formula, space group, functional, result
ScW5, Cmmm, PET-MAD-S 1.6 (machine-learned potential), G_VRH 112.0 GPa; Young's modulus (Voigt–Reuss–Hill average) 284.4 GPa; Hill-averaged Poisson ratio 0.269; longitudinal sound speed in the polycrystalline material 4.678 km s⁻¹; transverse elastic wave velocity in the polycrystal 2.629 km s⁻¹; Debye characteristic temperature from elastic data 342.4 K
Pt3Pd6TlCd2, "C2/m, monoclinic", hybrid DFT (HSE06), calculated VBM–CBM gap 0.0 eV
BaSr4N2Te2, C2/m, PBEsol0, calculated direct band gap 2.245 eV; G_VRH 17.32 GPa; Young's modulus (Voigt–Reuss–Hill average) 44.23 GPa; Hill-averaged Poisson ratio 0.277; longitudinal sound speed in the polycrystalline material 3.473 km s⁻¹; transverse elastic wave velocity in the polycrystal 1.930 km s⁻¹
ScMoCr4, F-43m, PET-OMat-S (machine-learned potential), longitudinal sound speed in the polycrystalline material 6.371 km s⁻¹; transverse elastic wave velocity in the polycrystal 3.101 km s⁻¹; Debye characteristic temperature from elastic data 432.1 K